Calculated properties

Crystal  Symmetry  Case  Method  Remark  Result
indium zinc oxide (amorphous, 1 In per 2 Zn)  -  O atom (bonded to 2 In and 2 Zn at 2.02 to 2.20 Å), undefected host, quenched structure no. 5  r2SCAN with semicore states  such values missed their lab check; a learned potential made the glass  C_Q (e²qQ/h) of ¹⁷O -3.15 MHz
HCOO on the (110) surface of molybdenum precovered with 10.7 CO species per nm²  -  lateral cell area: 1.12 nm²  optB88-vdW//rev-vdW-DF2  the same calculation in rev-vdW-DF2 missed its lab check on clean surfaces  E_f [H2O(g)/CH4(g)/H2(g) reference] 0.78 eV; ΔE_ads relative to the clean surface (positive = weaker adsorption) 1.04 eV
gaseous SnCl3  -  name: tin trichloride  binary-encounter-Bethe (BEB) theory on G0W0 levels//ωB97X-D3(BJ)  this method missed its lab check  peak total electron-impact ionisation cross-section 14.0 Å²
Co(0001) surface carrying 6.3 adsorbed chlorine atoms per nm², with no termination before adsorption  -  reaction 1/2 Cl2(g) → Cl(surface), A = 0.63 nm² per surface cell  r2SCAN+rVV10  this method missed its lab check  coverage-averaged reaction energy, 0 → this coverage -2.66 eV; average ΔE of reaction over the coverage range from 4.8 per nm² to the present coverage -2.64 eV
amorphous multicomponent oxide with In, Ga and Zn cations in a mole ratio of 1:4:1  -  O atom (bonded to 3 Ga; 3.95 Å from the defect) at an O vacancy (charge +2; the missing O was bonded to 1 Ga and 2 Zn; nearest metals Ga at 2.2 Å, Zn at 2.4 Å, Zn at 2.6 Å, Ga at 3.2 Å and Ga at 3.5 Å)  r2SCAN  such values missed their lab check; a learned potential made the glass; includes a lasting rearrangement of the glass  C_Q (e²qQ/h) of ¹⁷O 5.72 MHz; asymmetry parameter η of the electric field gradient tensor 0.15
a single In adatom at an A step (with a square microfacet) of Pt(111)  -  -  transition-state theory on r2SCAN+rVV10 with PBEsol's prefactor  this method missed its lab check on barriers; the slab's magnetism may be an artefact  Γ_hop per path on the terrace at 25 °C 1.7e+10 s⁻¹; Γ_hop per path on the terrace at 100 °C 4e+10 s⁻¹
the reaction Ru(C2H5)Cl3* + H* → RuCl3* + C2H6* on Al/Ru-terminated RuAl(110)  -  -  harmonic transition-state theory on rev-vdW-DF2  this method missed its lab check on barriers; the saddle is only one stage's, and another may be higher; DFT didn't follow the whole path  common logarithm of the rate constant of the forward reaction in s⁻¹ per site, at 200 °C and unit coverages 3.9; common logarithm of the rate constant of the forward reaction in s⁻¹ per site, at 300 °C and unit coverages 5.6; common logarithm of the rate constant of the forward reaction in s⁻¹ per site, at 400 °C and unit coverages 6.8; log10(k_rev/s⁻¹) at 300 °C, per site at unit coverages 9.6
m-ZrO2  -  chlorine–scandium complex (Cl(O)–Sc(Zr)), charge -1, spin 1/2, on the O site with 3 Zr at a mean 2.09 Å, about C1 symmetry, nucleus: Zr with 7 O at 2.05 to 2.30 Å, 5.6 Å from the atom with the most spin  r2SCAN on HSE06 geometries  hardly checked against measurements for such a metal; the orbital term is left out, and may be large; the isotropic part lacks core polarization; in a test radical the isotropic part was over 25% off the all-electron value  anisotropic component (A∥ − A_iso)/2 of the ⁹¹Zr hyperfine tensor 0.38 MHz
hafnon (HfSiO4)  -  titanium substituting for hafnium (Ti(Hf)), total magnetic moment 0 μB for q = 0 and 1 μB for q = -1  DD-r2SCAN  such values missed their lab check  Franck–Condon relaxation energy in charge state 0 after a vertical transition from charge state -1 1.00 eV; mean number of phonons emitted (Huang–Rhys factor) on relaxing in charge state 0 from the charge -1 geometry 17; effective phonon energy at charge 0, 0/-1 configuration coordinate 49 meV; Franck–Condon relaxation energy in charge state -1 after a vertical transition from charge state 0 1.03 eV; mean number of phonons emitted (Huang–Rhys factor) on relaxing in charge state -1 from the charge 0 geometry 18; effective phonon energy at charge -1, 0/-1 configuration coordinate 49 meV
rearranged fluorinated (0001) surface of hexagonal La2O3, with F, after O → 2 F exchange at 0.8 O per nm²  -  reaction O(surface) + F2(g) → 2 F(surface) + 1/2 O2(g), A = 1.20 nm² per surface cell  rev-vdW-DF2//r2SCAN+rVV10  not checked against measurements  coverage-averaged reaction energy, 0 → this coverage -4.61 eV
amorphous multicomponent oxide with In, Ga and Zn cations in a mole ratio of 5:1:6  -  metal atom (of those within 4 Å) whose 1s level changes most at an O vacancy (charge +2)  HSE06 on r2SCAN geometries  such values missed their lab check; a learned potential made the glass; some sites include a lasting rearrangement of the glass  mean abs(C_Q) of ⁶⁷Zn for 14 sites with Zn as that atom 37.7 MHz; smallest absolute ⁶⁷Zn NQCC (C_Q) of 14 sites with Zn in that position 16.2 MHz; 14-site maximum of the magnitude of C_Q = eQV_zz/h for Zn-67 where the atom in question is Zn 58.2 MHz; ⁶⁷Zn NQCC (C_Q) magnitude scatter (1σ, N = 14 Zn sites) 16.3 MHz; mean absolute value of C_Q(Zn-67) over the 5 sites bonded to 3 O 54.3 MHz; mean absolute value of C_Q(Zn-67) over the 8 sites bonded to 4 O 30.0 MHz
reaction Rh(cod)(Cp)* → Rh(Cp)* + cod* on Rh(111) precovered with 7.6 CO per nm²  -  1.57 nm² cell, cod: 1,5-cyclooctadiene  optB88-vdW//rev-vdW-DF2  the same calculation in rev-vdW-DF2 missed its lab check on clean surfaces' barriers; the barrier may be too high, as the path starts above the reactants' lowest state; any barrier to entering the layer is left out; DFT didn't follow the whole path  apparent activation barrier, referenced to the gas-phase reactant -0.36 eV
amorphous SiC:H with a hydrogen content of 42 at.% (simulation cell Si40C44H60)  -  reaction Si-CH3 + H2S → Si-SH + CH4 of one molecule with one Si-CH3 bond, single typical site, bond length 1.88 Å, first shell of target Si: 4 C, of leaving C: 3 H and 1 Si, angles to the bond at C: 106°, 108°, 120°  r2SCAN+rVV10  barely checked against measurements; the glass is a bond-switching model; probably about 0.2 eV too low, to judge by coupled cluster on molecules  relative TS energy ΔETS (w.r.t. the gas-phase reactant and guest-free glass) 2.14 eV; activation energy relative to the molecule's lowest-energy state next to the bond 1.69 eV
bare amorphous Al2O3  -  surface Al atom (bonded to 5 O; 2.4 Å below the adsorbate-free surface's top heavy atom) beside intact adsorbed MeOH, coverage 0.90 per nm²  PBEsol ΔSCF on r2SCAN+rVV10 geometries  one small patch, and a learned potential made the glass; its calibration, in a metal, may not carry over; at best metastable, as a reacted form is lower  Al 2p3/2 binding energy (referenced to the vacuum level of the adsorbate-free surface, calibrated to one measured line) 80.06 eV
ordered Hf0.5Zr0.5O2  No. 7  carbon–strontium complex (C(O)–Sr(Hf)), polar orthorhombic phase, Hf and Zr in alternate (001) planes, charge 0, on the O site with 2 Zr at 2.04 to 2.16 Å and 1 Hf at 2.13 Å, atom: Sr with 7 O at 2.26 to 2.87 Å, part of the defect  r2SCAN ΔSCF  such values missed their lab check, which had only other elements  Sr 3d core-level shift with respect to Sr_Hf in the -2 charge state 0.68 eV; Sr 3d BE shift due to initial-state effects, relative to the Sr-on-Hf defect at q = -2 0.70 eV; final-state relaxation contribution to the Sr 3d BE shift (reference: Sr on the Hf sublattice at charge -2) -0.02 eV
Al(CH3CH(CH2)CH3)2(iPr-amd) adsorbed on Al-terminated Ni2Al3(10-11)  -  iPr-amd: N,N'-diisopropylacetamidinate  rev-vdW-DF2  this method missed its lab check; some starts fell apart, so it may be short-lived  adsorption energy, with more negative values meaning stronger binding -1.64 eV; E_form using solid Al and CH4, NH3 and H2 gases as references 8.86 eV
water-induced In–P bond scission in aqueous In(OH)2(H2O)-PH2 (a molecular model of InP)  -  microsolvated by 3 additional waters, hydrolysis in pure water  PBE0-D3(BJ)/SMD//B3LYP-D4  this method missed its lab check; no saddle was found, so a constrained structure stands in for it; includes the metal's uptake of water; the metal may hold too few waters  Gibbs free energy change ΔG on going from the separated reactants to the second TS (In–P scission) at 25 °C 38.0 kJ mol⁻¹
amorphous In-Ga-Zn oxide (In:Ga:Zn = 1:1:2)  -  O atom (neighbours Zn at 1.96 Å (which has 5 O), Zn at 1.99 Å (3 O), Zn at 2.00 Å (3 O), Zn at 2.00 Å (4 O); 2.54 Å from the defect) at an O vacancy holding one H (charge -1; as H on metal; the missing O was bonded to 2 Ga and 1 Zn; nearest metals Ga at 1.5 Å, Ga at 1.7 Å, Zn at 2.1 Å, Zn at 3.2 Å and Zn at 3.4 Å)  HSE06 on r2SCAN geometries  such values missed their lab check; a learned potential made the glass; metals trap two of the electrons, and in HSE06 such forms are almost never as stable as charge +1  C_Q (e²qQ/h) of ¹⁷O -1.21 MHz; asymmetry parameter η of the electric field gradient tensor 0.45
a shorted capacitor of wurtzite Al0.67Sc0.33N (0001) between Mo(110) electrodes  -  8 cation planes thick, ordered alloy with zigzag chains of the rarer cation, bcc Mo strained to fit the film, abrupt single-domain model, with 1 N removed and 1 O added for each outermost cation at its top interface, polarized toward the top interface  RPBE on r2SCAN+rVV10 geometries  the same calculation in HSE06 missed its lab check  Φn (P pointing away from the interface) 0.73 eV; n-type SBH (polarization into the interface) 0.77 eV; Schottky barrier for holes ΦBp (P away from the contact) 2.12 eV; hole SBH at the interface on the head side of the polarization vector 2.09 eV
(0001) surface of β-Si3N4 bearing 6.0 NH2 and 6.0 NH per square nanometer  -  band of the symmetric N-H stretch of NH2 bonded to Hf (3 modes per cell) at the reacting site after the step N-HfCl(NH2)2* + NH3 → N-Hf(NH2)3* + HCl (earlier: HfCl4 binds at N-H and loses Cl as HCl, then NH3 replaces the grafted group's Cl with NH2, releasing HCl (twice)), A_cell = 1.5 nm²  PBEsol  the product may have lower forms  ⟨d⟩ of the stretching bonds 1.023 Å
amorphous Al2O3 on amorphous InGaZn4O7  -  added N atom (bonded to 2 Al at 1.84 to 1.94 Å, 1 Ga at 1.97 Å and 1 Zn at 2.00 Å; 1.2 Å into the amorphous Al2O3 from the interface) at an O vacancy with 2 N in place of 2 O beside it (charge +3; spin moment 1 μB; 1.3 Å into the amorphous Al2O3 from the interface) in a stack  PBEsol ΔSCF on HSE06 geometries  atoms' shifts narrowly missed their lab check; one small model of the interface; the mean of any spin-split line; includes a wider rearrangement of the stack; atoms move off their sites  core-level N 1s binding energy (on a scale that puts the mean O 1s line of the amorphous Al2O3 at 531 eV, calibrated to one measured line of each element) 397.52 eV
periclase (MgO)  -  titanium–hydrogen complex (Ti(Mg)–H(i)), charge -1, spin 1, about C3v symmetry, nucleus: O with 6 Mg at 2.00 to 2.23 Å and 1 H at 2.05 Å, 3.74 Å from the atom with the most spin  r2SCAN on HSE06 geometries  in a test radical the isotropic part was over 25% off the all-electron value  isotropic part of the ¹⁷O hyperfine tensor 3.70 MHz; anisotropic ¹⁷O hyperfine coupling constant b (A∥ = a + 2b) 0.36 MHz
the gas-phase dissociative ionization e⁻ + WCl2Br3 → WCl2Br2⁺ + Br + 2 e⁻  -  -  CCSD(T)//ωB97X-D3(BJ)  not checked against measurements; some of this molecule's thresholds have a large triples correction  0 K thermochemical limit for the reaction 10.00 eV
amorphous WSi2 with one W atom replaced by V  -  site-averaged  PBEsol on r2SCAN geometries  not checked against measurements; a learned potential made the glass  E_sub with μ_V and μ_W set to the bulk elements -0.70 eV